Simulation summary

## CoCuK2F6 in P4/mmm
r2SCAN+U results
reflectance (450 nm): 4 %
reflectance (550 nm): 7 %
reflectance (633 nm): 4 %
reflectance (650 nm): 4 %

## Cs2SrCl4 in Pbam
r2SCAN+rVV10 results
mean Bader charge (Cs): 0.86 e
mean Bader charge (Sr): 1.63 e
mean Bader charge (Cl): -0.84 e

## RhNiY2 in Amm2
r2SCAN results
reflectance (450 nm): 55 %
reflectance (550 nm): 58 %
reflectance (633 nm): 61 %
reflectance (650 nm): 61 %

## CdK2I2Br2 in Ama2
r2SCAN+rVV10 shifted to the HSE06 gap results
onset of direct absorption at 1 per μm: 4.29 eV
theoretical onset above band gap: 0.03 eV
onset of direct absorption at 10 per μm: 4.67 eV
direct absorption at 589 nm: 0.00 per μm
efficiency of an ideal solar cell 0.5 μm thick by direct absorption: 0.0 %

## Li2CoIn8 in P4/mmm
r2SCAN results
mean Bader basin volume (Li): 4.1 Å³
mean Bader basin volume (Co): 15.9 Å³
mean Bader basin volume (In): 26.9 Å³

## La3AsS2 in Immm
r2SCAN+rVV10 results
band centre from the Fermi level (filled shells, As 4p): -2.71 eV
electrons per atom (filled shells, S 3p): 4.5
band centre from the Fermi level (filled shells, S 3p): -4.53 eV

## RuULiO6 in P-31c
r2SCAN results
hole mass (in the ab plane): 6.4 m_e
hole mass (along c): 2.5 m_e

## Li2MgSnBr6 in R3
r2SCAN+rVV10 results
theoretical band gap: 3.5 eV

## YPt5Al in P4/mmm
r2SCAN results
states at Fermi level with spin-orbit coupling: 0.56 per eV per atom
cohesive energy with spin-orbit coupling: 5.65 eV/atom

## Ga2Fe2LaC in P4/mmm
r2SCAN results
resistivity times mean free path along worst axis: 36.1 ×10⁻¹⁶ Ω m²

## silver(I) dicyanamide (AgC2N3) in P3_121
r2SCAN+rVV10 results
bulk modulus: 22 GPa

## LaRhAl4Ge2 in P4/mmm
r2SCAN results
plasma frequency: 3.28 eV
rms Fermi velocity: 5.25 ×10⁵ m/s
resistivity times mean free path: 26.1 ×10⁻¹⁶ Ω m²
lowest plasma frequency: 2.56 eV
highest plasma frequency: 3.59 eV
resistivity times mean free path along best axis: 22.6 ×10⁻¹⁶ Ω m²

## CrCoO3 in R-3
r2SCAN+U shifted to the HSE06 gap results
refractive index at long wavelengths: 2.46
electronic permittivity: 6.05
refractive index at 589 nm: 2.58
birefringence at long wavelengths: 0.037
birefringence at 589 nm: 0.049
Abbe number: 15

## FePd2Pt6 in P42/mnm
r2SCAN results
net magnetic moment: 0.6 μB per atom

## Au2RhHf in Pmmn
r2SCAN results
nearest neighbours (Au–Au): 2.72 Å
nearest neighbours (Hf–Rh): 2.74 Å

## chromous oxide (CrO) in Cccm
HSE06 results
theoretical least direct gap: 2.84 eV

## HfBi2CaO6 in R3
r2SCAN results
hole mass (in the ab plane): 7.9 m_e
hole mass (along c): 10 m_e

## Mn4Cu3LaO12 in Im-3
r2SCAN+U results
permittivity at 633 nm (ε1): 5.7
permittivity at 633 nm (ε2): 2.9

## Ga2Au2ZrHf in P-6m2
r2SCAN results
mean Bader basin volume (Hf): 14.1 Å³
mean Bader basin volume (Zr): 15.1 Å³
mean Bader basin volume (Au): 24.1 Å³
mean Bader basin volume (Ga): 16.3 Å³

## Sn4Pt2Co in R-3m
r2SCAN results
mean Bader basin volume (Co): 13.8 Å³
mean Bader basin volume (Pt): 23.8 Å³
mean Bader basin volume (Sn): 20.6 Å³

## La3CeO4Cl4 in Pmm2
r2SCAN+U results
site moments (Ce): 0.94 μB

## C8H6Br2HgN4 in P2_1/c
r2SCAN+rVV10 results
mean Bader charge (Hg): 0.80 e
mean Bader charge (C): 0.56 e
mean Bader charge (N): -1.28 e
mean Bader charge (H): 0.12 e
mean Bader charge (Br): -0.44 e

## Zn12PtMg16 in Cm
r2SCAN results
electrons per atom (filled shells, Pt 5d): 9.5
band centre from the Fermi level (filled shells, Pt 5d): -3.53 eV
electrons per atom (filled shells, Zn 3d): 10
band centre from the Fermi level (filled shells, Zn 3d): -7.69 eV

## K6Na2MnW6O24·12H2O in R-3m
r2SCAN+U results
electron density of states mass: 15 m_e
effective density of conduction states at 300 K: 1.5e+21 per cm³
distance to the next conduction band of its spin: 0.00 eV
distance to the conduction bottom of the other spin: 0.74 eV
hole mass: 13 m_e
hole density of states mass: 4.1 m_e